Formula  Symmetry  Theory  Theoretical minimum vertical gap between the valence and conduction bands [eV]  measured
MgNaSb  P4/nmm  HSE06 hybrid DFT  1.72  -
α-platinic oxide  P-3m1  HSE06 hybrid DFT  3.61  -
TaLiSe3  C2  HSE06 hybrid DFT  1.15  -
Cu3LuS3  R-3  HSE06 hybrid DFT  2.51  Cu3LuS3 (trigonal, P-3): band gap 1.5 eV (thermal gap from conductivity)